Simulation summary

(0001)-oriented corundum-type titanium sesquioxide surface in R-3c, 4.6 Å film by DFT (PBEsol) → near-Fermi-level density of states (DOS, window half-width ≈ 0.2 eV) 0.623 states/eV per atom
Ga3As2Sb in P3m1, Ge_Sb (site 2 of 2), 1 in 6 by DFT (LDA) (remark: doubtful: it includes the strain energy of another functional's geometry) → ΔE_sub 0.30 eV
HfSnO4 in P-421m, V_Hf (q = 0), 48-atom cell by PBE0 → theoretical maximum gap around the Fermi energy 2.755 eV, theoretical highest occupied to lowest unoccupied eigenvalue gap 1.159 eV, net spin magnetization integrated over the cell 4 Bohr magnetons, maximum atom-resolved spin moment 0.744 Bohr magnetons
GeSe (germanium monoselenide), 2D slab by DFT (PBEsol) → electron affinity 3.37 eV
(1 1 0)-oriented Hf3TiC2N2 surface in P4mm, 11.4 Å film by DFT (PBE) → theoretical Eg 0.00 eV
PbCd4S5 in C2/m, neutral S vacancy (next to 4 Cd and 2 Pb), 30-atom cell, from the pure elements by r²SCAN+rVV10 → ΔEf 3.06 eV
CdSnS2 in R3m, 2D slab, 2 layers by PBE0@PBE (remark: doubtful) → ionization energy 7.25 eV
(0001)-oriented 2H-gold surface, 12.2 Å film by revPBE+D3(BJ) → E_surf 1.70 J/m^2; vs observed: Au (Fm-3m): mean surface energy 1.35 J/m² (solid-vapor interface)
Ta3Al5 in Pmmm, V_Al (q = 0) (site 3 of 4), 32-atom cell, Al-rich by DFT (PBE) → ΔEf 1.38 eV
Li3AlGa2S3Se3 in Cm, Al_i (q = 0), 36-atom cell by rVV10 → largest host-atom relaxation distance 0.501 Å
TaAsO5 in Pnma, V_O (q = 0) (site 1 of 4), 28-atom cell by DFT (PBE) → largest host-atom relaxation distance 0.286 Å
NbSi2C3 in P3m1, Y_Nb, 11.1% Y by TPSS → near-Fermi-level density of states (DOS, window half-width ≈ 0.4 eV) 0.304 states/eV per atom
(11-20)-oriented Cd2SSe surface in R3m, 8.6 Å film by DFT (PBE) → ionization energy 5.86 eV
hexagonal lanthana, V_O (q = 0) (6-fold site), 30-atom cell by DFT (PBEsol) → theoretical maximum gap around the Fermi energy 3.047 eV, theoretical highest occupied to lowest unoccupied eigenvalue gap 0.379 eV; vs observed: undoped La2O3 (P-3m1): band gap 6.0 eV (indirect, approximate)
Rh (rhodium metal) in Fm-3m, (1 1 1) surface, 10.9 Å film by MEAM (force field) → E_surf 2.60 J/m^2
(11-20)-oriented GaAlNAs surface in R3m, 3.5 Å film by DFT (LDA) (remark: doubtful: it includes the strain energy of another functional's geometry) → E_surf 0.44 J/m^2